DFT results

| formula | system | functional | remark | result |
|---|---|---|---|---|
| otherwise clean adatom-terminated Si(111)(2×2) | reaction Cl* + H* → HCl(g) (recombinative desorption) at an adatom and the nearest rest atom (Si-Cl and Si-H), 1.54 nm² cell | rev-vdW-DF2//r2SCAN+rVV10 | not checked against measurements | reaction energy including product desorption 2.42 eV; energy change of reaction up to the adsorbed products 2.04 eV; E_des of the gaseous product 0.38 eV |
| gas-phase dissociative electron attachment e⁻ + Et2S → CH3CH2S⁻ + C2H5 | parent molecule: diethyl sulfide | B2GP-PLYP-D3(BJ)//ωB97X-D3(BJ) | not checked against measurements | thermodynamic energy threshold E_thr at 0 K 1.13 eV |